Computed values

CoRh5 in P4/mmm; DFT-PBEsol; volume per atom 13 Å³/atom
Ni2MoZrGe4 in P4mm; PBEsol+DMFT; largest long-lived d-shell local moment in the paramagnetic state 0.137 μB; maximum equal-time d-shell moment 1.756 μB; QP mass enhancement 1.270
Bi2AlIn in Amm2; DFT-PBEsol; mass per unit volume 6.668 g/cm³; mean nearest-neighbour distance 2.795 Å; a 9.256 Å; unit-cell parameter b 9.243 Å; lattice parameter c 13.04 Å
zinc metagermanate in R-3; DFT-PBEsol; volume per atom 10 Å³/atom
CuSrSe2 in P4/mmm; DFT (LDA); DOS within ~0.2 eV of E_F 0.310 states/eV per atom; average electron speed at the Fermi level 7.072 10⁵ m/s
Pb5SSe4 in I4/m; DFT (LDA) (remark: doubtful: the gap is so narrow that the bands may be inverted); directionally averaged hole effective mass (harmonic mean) 0.090 m0
Hf2Co2Ag in P4/mbm; DFT-r2SCAN; formation enthalpy -0.2 eV per atom
BeCd3SSe3 in P3m1; WC; volume per atom 24 Å³/atom
Fe3CoTa4 in P4/mmm; DFT-PBEsol; single-crystal elastic constant C13 188.2 GPa; single-crystal elastic constant C33 338.6 GPa; single-crystal elastic constant C44 65.34 GPa; highest spin magnetic moment among all atomic sites 1.200 μB; ν_VRH 0.368; isotropic aggregate V_P 4.832 km s⁻¹
NiRhTe in F-43m; SOGGA (remark: without LO-TO splitting); highest-frequency Γ mode without LO–TO splitting 235 cm-1
neptunium mononitride in P63/mmc; PET-OMat-S (machine-learned potential); softest optical mode frequency at q = 0 (negative if unstable) -33.68 cm-1
AlPtMn6 in Pm-3; DFT-HSE06; magnetization M 3.0 μB per atom